## Ba2MgAg6In in C2/m
DFT (r2SCAN) results
ρλ product along the least favorable axis: 36.2 ×10⁻¹⁶ Ω m²

## Cu2TeBr6 in R-3
r²SCAN+rVV10 results
distance to the convex hull: 39 meV atom⁻¹
cohesive energy per atom: 2.54 eV atom⁻¹
crystal density: 4.89 g/cc
spin-orbit-corrected formation energy per atom: -0.352 eV atom⁻¹

## Ti4BBi2 in I4/m
DFT (r2SCAN) results
shear modulus G: 52.0 GPa
Young's modulus (Y): 130 GPa
Poisson coefficient: 0.25
crystal density: 7.94 g/cc
bulk modulus: 85.0 GPa
universal elastic anisotropy (AU): 0.05

## CaMn3Ga4O12 in Im-3
r²SCAN+U results
saturation magnetization: 0.64 T
spin polarisation at the Fermi level: 100 %

## V2SiO4 in Fd-3m
r²SCAN+U results
T_MFA: 665 K
ΘCW: -2050 K

## KNaCoCl4 in P2_1/m
hybrid DFT (HSE06) results
largest unsigned sphere-projected magnetic moment among cobalt sites: 2.58 Bohr magnetons

## ZrCoZn2 in Pmmn
DFT (r2SCAN) results
formation enthalpy: -0.22 eV atom⁻¹

## GaI in I4/mmm
hybrid DFT (HSE06) results
theoretical smallest valence-to-conduction band separation at the same k-point: 2.05 eV
theoretical electronic band gap Eg with SOC included: 1.41 eV
theoretical minimum direct band gap with spin-orbit coupling: 2.01 eV